DFT results

Hf4WN4 [I4/m, no. 87] (+2.4% equibiaxial strain in (100)) was studied in DFT (r2SCAN), where its near-Fermi-level density of states (DOS, window half-width ≈ 0.2 eV) equals 0.165 states/eV per atom and its average in-plane stress (σ_xx + σ_yy)/2 (tensile > 0) equals 11.48 GPa.

Within DFT-PBEsol, ZnY2GeN4 [I-42m, no. 121] is found to have a polycrystalline shear modulus in the Voigt-Reuss-Hill approximation of 28.91 GPa, a Young's modulus E in the Hill approximation of 80.61 GPa, an elastic modulus C11 of 158.0 GPa, an elastic modulus C12 of 112.7 GPa and an elastic modulus C13 of 111.9 GPa.

Within DFT-PBEsol, perovskite-type Mn4C [Pm-3m] (remark: doubtful) is found to have an aggregate compressional wave velocity V_P of 7.729 km/s, a speed of sound (shear waves, polycrystal) of 4.691 km/s and a Debye temperature Θ_D from the average sound velocity of 709.3 K.

Within hybrid DFT (HSE06), Sc2InGaO6 [R3] (+1.5% uniaxial strain along [11-20]) is found to have a calculated energy band gap of 4.83 eV.